Simulation summary

O_3≡Si• defect near the SiO2/Si(001) interface (model 3), 3.6 Å into the amorphous SiO2 from interface 2, total charge 0, reaction: Si• + NH3 → Si-NH2 + H
functional: HISS
remark: one path at one site in one model; the bonds that change differ from those named; not checked against measurements
energy of the transition state relative to the neutral dangling bond alone and NH3 in the gas: 0.38 eV

a Si dangling bond (backed by three O) near the interface of SiO2 on the polar faces of 4H-SiC, 4.6 Å into the amorphous SiO2 from interface 1, the Si face, (0001), of 4H-SiC against SiO2, total charge 0, reaction: Si• + NH3 → Si-NH2 + H
functional: HSE06
remark: one path at one site in one model; the bonds that change differ from those named; not checked against measurements
energy of the transition state relative to the neutral dangling bond alone and NH3 in the gas: 0.63 eV
energy of the final state relative to the neutral dangling bond alone and NH3 in the gas: 0.07 eV

Si dangling bond back-bonded to three O atoms near the interface of SiO2 on Si0.75Ge0.25(110) strained to Si, 4.3 Å into the amorphous SiO2 from interface 2, total charge 0, reaction: Si• + NH3 → Si-NH2 + H
functional: HSE06
remark: one path at one site in one model; the bonds that change differ from those named; an end point may not be fully relaxed; not checked against measurements
energy of the transition state relative to the neutral dangling bond alone and NH3 in the gas: 0.46 eV